First-principles data

BaNiGa$_2$ (No. 63), copper-on-nickel substitution, 1 in 8 by r2SCAN → substitutional energy 0.26 eV
Ge$_2$SbS$_3$ (No. 2), tellurium-on-antimony substitution, 1 in 6 by rVV10 → average DOS within approximately ±0.4 eV of the Fermi level 0.194 states/eV per atom
GeS$_2$ (No. 122), vanadium-on-germanium substitution, 1 in 16 by PBEsol → computed HOMO-LUMO energy gap ΔE$_{HL}$ 0.603 eV
Sb$_3$O$_4$Cl (No. 13), neutral chlorine vacancy, 32-atom cell by HSE06 → mean outward displacement of first-shell atoms from the defect site -0.045 Å, largest host-atom relaxation distance 0.186 Å
Y3Cu4Zn2 (C2/m), (010) surface, 6.4 Å film by LDA → average DOS within approximately ±0.2 eV of the Fermi level 0.697 states/eV per atom
YB$_2$C$_2$ (No. 140), tantalum-on-yttrium substitution, 1 in 8 by PBEsol → substitutional energy 3.62 eV
RbLiSiF$_6$ (No. 149), neutral oxygen in an interstitial position, 27-atom cell, from the pure elements by LDA (remark: doubtful: it includes the strain energy of another functional's geometry) → ΔE$_f$ 2.04 eV
Al$_3$C (No. 166) by HSE06 → average DOS within approximately ±0.4 eV of the Fermi level 0.213 states/eV per atom
(0 1 0) SrCa$_3$Ge$_2$ surface (No. 26), 9.0 Å film by PET-OMat-S (machine-learned potential) → surface energy γ 0.52 J/m^2
Ge5SSe3Te (R3m), Sn substituting for Ge (next to 3 S), 1 in 20 by optB86b-vdW (remark: doubtful: it includes the strain energy of another functional's geometry) → substitutional energy -0.41 eV
InGa2P2Sb (Imm2), (100) surface, 8.1 Å film by HSEsol → E$_{vac}$ − E$_{CBM}$ 3.82 eV
TiPd$_6$Bi (No. 123), neutral bismuth vacancy, 32-atom cell, from the pure elements by HSE06 (remark: doubtful: it includes the strain energy of another functional's geometry) → ΔE$_f$ 1.68 eV
Sc$_3$As$_2$S (No. 71) by r2SCAN+rVV10 → atomic volume 19.4 Å3/atom
Ca$_5$As$_4$P$_4$ (No. 12), tin-on-arsenic substitution, 1 in 8 by r2SCAN50 → largest local spin magnetic moment μ$_{spin}$ 0.206 μB
(1 1 0) TiVMoCo surface (No. 99), 10.6 Å film by HSE06 → WF 4.41 eV
Nb$_{10}$Ge$_7$ (No. 162), neutral hydrogen in an interstitial position, 34-atom cell by LDA → average DOS within approximately ±0.4 eV of the Fermi level 0.520 states/eV per atom
(0 0 1) LiMgCl$_2$Br surface (No. 11), 9.0 Å film by PBEsol → E$_{vac}$ − E$_{CBM}$ 3.06 eV
BaCa3La2N4 (Pm) by r2SCAN+D3(BJ) → average DOS within approximately ±0.4 eV of the Fermi level 0.218 states/eV per atom, mixing enthalpy with respect to R-3m Ca$_2$LaN$_2$ and R-3m Ba$_2$LaN$_2$ 11.91 meV per atom
Cd2HfSnO6 (P21/c) by r2SCAN → harmonic mean of the directional hole effective masses 2.606 mₑ, mixing enthalpy with respect to Pnma CdSnO$_3$ and Pnma CdHfO$_3$ -4.286 meV per atom
FePtPd6Ni8 (Cmmm) by HSE06 → average DOS within approximately ±0.4 eV of the Fermi level 0.293 states/eV per atom, DOS spin polarization near E$_F$ -33.75 %, largest local spin magnetic moment μ$_{spin}$ 3.554 μB
(1 0 1) Rb$_2$TeO$_2$F$_4$ surface (No. 87), 20.4 Å film by PBEsol → E$_{vac}$ − E$_{CBM}$ 3.16 eV
Y$_4$CNO$_2$ (No. 139) by rSCAN → average DOS within approximately ±0.4 eV of the Fermi level 0.193 states/eV per atom
MoCo5Pt6 (Immm) by PBEsol → cell length a 3.765 Å, lattice parameter b 7.449 Å, cell parameter along the c axis 11.32 Å, density 16.32 g/cc, ⟨d$_{NN}$⟩ 2.630 Å, minimum nearest-neighbour distance 2.625 Å
(0 1 0) YNbN$_2$O surface (No. 26), 18.5 Å film by HSE06 → computed band gap E$_g$ 3.09 eV
YZr$_2$Ga, thin film exposing the (110) face, about 8 Å thick (on the ordered crystal's own axes), with Ta for the outermost Zr by r2SCAN → computed band gap E$_g$ 0.00 eV
AlSiCN (P3m1), (11-20) surface, 9.3 Å film by HSE06 → ionization potential (IP) 5.81 eV
Sc$_4$GeAs$_2$Se (No. 10), titanium-on-scandium substitution (next to 3 As, 1 Ge and 2 Se), 25% Ti by r2SCAN → cell length a 6.601 Å, lattice parameter b 3.816 Å, cell parameter along the c axis 6.631 Å, ⟨d$_{NN}$⟩ (dopant site, 6-fold coordination) 2.659 Å, ΔV$_{atom}$/V$_{atom}$ -4.149 %
MoPtPd (Imm2), (010) surface, 9.8 Å film by r2SCAN+SOC → WF 4.75 eV
(11-20) Ru$_3$Pt$_2$Ni surface (No. 156), 6.8 Å film by HISS → WF 4.74 eV
(0 1 0) GaAl$_4$P$_4$As surface (No. 8), 7.8 Å film by HSE06 → surface energy γ 0.91 J/m^2
Y16Sc3Al5O36 (P1) by PBEsol → density 4.551 g/cc, ⟨d$_{NN}$⟩ 1.986 Å, cell length a 7.287 Å, lattice parameter b 10.55 Å, cell parameter along the c axis 11.32 Å, average distance d$_{avg}$ from Al to the 4 nearest atoms 1.763 Å
WMn$_2$Si (No. 123), arsenic-on-silicon substitution, 1 in 8 by r2SCAN+rVV10 → computed HOMO-LUMO energy gap ΔE$_{HL}$ 0.000 eV